DFT results

Within HSE06, beryllium on the aluminum site neighboring titanium on the aluminum site in wurtzite aluminium nitride (charge +1, spin 1/2, about Cs symmetry, nucleus: N with 4 Al at 1.89 Å, 2.89 Å from the atom with the most spin) is found to have an a_iso(¹⁴N) of 3.55 MHz, a dipolar hyperfine coupling T of ¹⁴N (A∥ = A_iso + 2T) of 2.53 MHz, an e²Qq/h (¹⁴N) of 0.22 MHz, a quadrupole asymmetry parameter of 0.26, a Voronoi atomic spin population ρ of 0.043 electrons and a s-orbital spin population in the atom's PAW sphere of 0.002 electrons. Carbon on the boron site neighboring silicon on the boron site in h-boron nitride (P63/mmc) (at the measured lattice, charge +1, spin 1/2, about C1 symmetry, nucleus: N with 2 B at 1.43 to 1.44 Å and 1 Si at 1.68 Å, 1.68 Å from the atom with the most spin) was studied in r2SCAN on HSE06 geometries (remark: in a test radical the isotropic part was over 25% off the all-electron value), where its a_iso(¹⁴N) equals 20.0 MHz and its dipolar hyperfine coupling T of ¹⁴N (A∥ = A_iso + 2T) equals 3.91 MHz. Li on Ga's site next to Sn on Ga's site in wurtzite GaN (P63mc) (charge 0, spin 1/2, about C1 symmetry, nucleus: N with 3 Ga at 1.94 to 1.95 Å and 1 Li at 2.34 Å, with the most spin) was studied in HSE06, where its a_iso(¹⁴N) equals 28.5 MHz, its dipolar hyperfine coupling T of ¹⁴N (A∥ = A_iso + 2T) equals 36.7 MHz, its e²Qq/h (¹⁴N) equals 4.41 MHz, its quadrupole asymmetry parameter equals 0.02, its Voronoi atomic spin population ρ equals 0.792 electrons and its s-orbital spin population in the atom's PAW sphere equals 0.020 electrons.